Computed values

Calculations on AgAl2Co (Fm-3m) with PET-OMat-S (machine-learned potential) yield a lowest optical phonon at the zone centre (negative if imaginary) of 123.3 cm⁻¹.
Calculations on InNi2Te (Pbcm) with PET-OMat-S (machine-learned potential) yield a lowest optical phonon at the zone centre (negative if imaginary) of 66.02 cm⁻¹.
Calculations on Ge2Nb3 (P4/mbm) with DFT-PBEsol yield a lowest optical phonon at the zone centre (negative if imaginary) of 77.73 cm⁻¹.
With rVV10, we obtain for ordered SnPtS0.5Se3.5 (Cm) a lowest optical phonon at the zone centre (negative if imaginary) of 62.33 cm⁻¹.
With DFT-PBEsol, we obtain for Mo2TaW (Immm) a lowest optical phonon at the zone centre (negative if imaginary) of 171.8 cm⁻¹.
Calculations on Hf2Si2W (P4/mbm) with SevenNet-l3i5 (machine-learned potential) yield a lowest optical phonon at the zone centre (negative if imaginary) of 81.46 cm⁻¹.
Calculations on InSbTe2 (R3m) with DFT-PBEsol yield a lowest optical phonon at the zone centre (negative if imaginary) of 54.52 cm⁻¹.
Calculations on MgZn2Zr (P4/mmm) with MACE-MPA-0 (machine-learned potential) yield a lowest optical phonon at the zone centre (negative if imaginary) of 123.4 cm⁻¹.
Calculations on MgMnSi (P4/nmm) with DFT-PBEsol yield a lowest optical phonon at the zone centre (negative if imaginary) of 178.5 cm⁻¹.
With PET-OMat-S (machine-learned potential), we obtain for CoIr2Zn (I-4m2) a lowest optical phonon at the zone centre (negative if imaginary) of 134.7 cm⁻¹.
With DFT-PBEsol, we obtain for BaPdSb2Zn (P4/nmm) a lowest optical phonon at the zone centre (negative if imaginary) of 51.09 cm⁻¹.
Calculations on CoAgAl (I4mm) with DFT-PBEsol yield a lowest optical phonon at the zone centre (negative if imaginary) of 139.2 cm⁻¹.